| compound | space group | case | functional | remark | result | experimental value |
|---|---|---|---|---|---|---|
| marcasite-type OsN$_{2}$ | - | - | PET-OMat-S (machine-learned potential) | - | modulus of rigidity (Hill average) 207.4 GPa; E$_{VRH}$ 520.4 GPa; ν (Hill average) 0.254; polycrystalline longitudinal sound velocity 6.936 km/s; transverse wave speed c$_{T}$ in a polycrystalline solid 3.982 km/s; Θ$_{D}$ (elastic) 627.7 K | - |
| Ti$_{2}$CrCo | P4/mmm | - | PBEsol+DMFT | - | largest paramagnetic-state d-shell local moment at long times 0.491 Bohr magnetons; largest instantaneous d-shell magnetic moment 2.034 Bohr magnetons; m*/m$_{band}$ 1.409 | - |
| ordered LaZn$_{0.5}$Cd$_{0.5}$Si | Imm2 | superlattice period 1 + 1 | PET-MAD-S 1.6 (machine-learned potential) | - | modulus of rigidity (Hill average) 35.16 GPa; E$_{VRH}$ 89.02 GPa; highest phonon frequency at q = 0 for the cell used in the calculation 270.2 cm^-1; ν (Hill average) 0.266; polycrystalline longitudinal sound velocity 4.307 km/s; transverse wave speed c$_{T}$ in a polycrystalline solid 2.433 km/s | - |
| Ta$_{3}$FeNi | Cmmm | superlattice period 1 + 1 | HSE | doubtful: it includes the strain energy of another functional's geometry | ΔE$_{f}$ 0.0 eV atom⁻¹ | - |
| AgCuAuBr$_{4}$ | I$\bar{4}$ | - | vdW-DF3-opt2 | - | average DOS within approximately ±0.4 eV of the Fermi level 0.828 states/eV per atom | - |
| La$_{2}$CoPdGe$_{4}$Si$_{2}$ | P4mm | superlattice period 1 + 1 | PET-OMat-S (machine-learned potential) | - | ΔE$_{f}$ -0.7 eV atom⁻¹ | - |
| CrHfCN | Pmma | superlattice period 2 + 2 | GGA-PBEsol | - | theoretical VBM–CBM gap 0.0 eV | - |
| ZrNbC | P3m1 | 3 + 3 superlattice | HSE | - | theoretical VBM–CBM gap 0.0 eV | - |
| CrWB8 | P2/m | 1 + 1 superlattice | LDA | - | average DOS within approximately ±0.4 eV of the Fermi level 0.133 states/eV per atom | - |
| ordered BaZn$_{0.5}$Hg$_{0.5}$O$_{2}$ | P2$_{1}$/m | superlattice period 2 + 2 | r²SCAN | - | ΔE$_{f}$ -2.0 eV atom⁻¹ | - |
| SrY$_{2}$Se$_{2}$S$_{2}$ | P2 | superlattice period 2 + 2 | r²SCAN | - | volume per atom 29 Å^3/atom | - |
| SnS$_{2}$ | I$\bar{4}$2d | - | HSE | - | theoretical VBM–CBM gap 3.1 eV | SnS2 (P-3m1): band gap 2.1 eV (n-type) |
| LaCoGeP | P4/nmm | - | HSE | - | theoretical VBM–CBM gap 0.0 eV | - |
| LiNbRuPb | F-43m | - | BEEF-vdW | - | orientationally averaged effective hole mass (harmonic average) 0.629 m_e | - |
| Ba$_{2}$CrWNi$_{2}$As$_{4}$ | C222 | superlattice period 2 + 2 | SevenNet-0 (machine-learned potential) | - | volume per atom 21 Å^3/atom | - |
| IrSnS | P2$_{1}$/c | - | PET-OMat-S (machine-learned potential) | - | ΔE$_{f}$ -0.4 eV atom⁻¹ | - |
| MgCoPtSi$_{2}$ | Amm2 | superlattice period 2 + 2 | vdW-DF-C09 | - | average DOS within approximately ±0.4 eV of the Fermi level 0.493 states/eV per atom | - |
| InSb2Se | - | sheet | rVV10 | - | average DOS within approximately ±0.2 eV of the Fermi level 0.629 states/eV per atom | - |
| ordered Ga$_{0.5}$Al$_{0.5}$Se$_{0.5}$S$_{0.5}$ | - | 2D form, bilayer, one layer rotated by 180°, Se directly above S | HSE06+D3 | - | theoretical direct gap E$_{g}$,dir 2.941 eV; interlayer binding energy of the bilayer 0.137 J/m2 | - |
| MnVRh$_{2}$ | P4/mmm | superlattice period 1 + 1 | GGA-PBEsol | not the ground state | bulk modulus 180 GPa | - |
| MoSi2-type Au$_{2}$Al | - | - | optPBE-vdW | - | bulk modulus 122 GPa | - |
| Ti$_{2}$CuAl$_{3}$ | P$\bar{6}$m2 | - | r²SCAN | - | ΔE$_{f}$ -0.4 eV atom⁻¹ | - |
| ordered NiZr$_{0.5}$Ti$_{0.5}$ | Pm | superlattice period 1 + 1 | r²SCAN | - | average DOS within approximately ±0.4 eV of the Fermi level 0.718 states/eV per atom | - |
| ordered NbIrSi$_{0.5}$Ge$_{0.5}$ | P$\bar{6}$m2 | - | MS-PBEl | - | average DOS within approximately ±0.4 eV of the Fermi level 0.332 states/eV per atom | - |
| Nb2AgRuIr2Cu2 | Pmmm | 1 + 1 superlattice | LDA | - | average DOS within approximately ±0.4 eV of the Fermi level 0.638 states/eV per atom | - |
| Ti6NiPt | Pm-3 | 1 + 1 superlattice | TPSS | doubtful: it includes the strain energy of another functional's geometry | ΔE$_{f}$ -0.4 eV atom⁻¹ | - |
| V$_{2}$FeRu | Pmma | superlattice period 4 + 4 | GGA-PBEsol | - | net magnetization 0.2 Bohr magnetons per atom | - |
| W$_{2}$B$_{3}$ | Cmcm | - | BLYP | doubtful: it includes the strain energy of another functional's geometry | ΔE$_{f}$ 0.0 eV atom⁻¹ | - |
| ordered PdPtSi$_{0.5}$Ge$_{0.5}$ | P3m1 | superlattice period 2 + 2 | r²SCAN | - | average DOS within approximately ±0.4 eV of the Fermi level 0.298 states/eV per atom | - |
| ScInTe$_{2}$ | R3m | - | GGA-PBEsol | - | volume per atom 29 Å^3/atom | - |
| AgPtB | P$\bar{3}$m1 | superlattice period 4 + 4 | PET-OMat-S (machine-learned potential) | - | bulk modulus 149 GPa | - |
| Y$_{3}$ZnN | Pm$\bar{3}$m | - | HISS | - | average DOS within approximately ±0.4 eV of the Fermi level 0.477 states/eV per atom | - |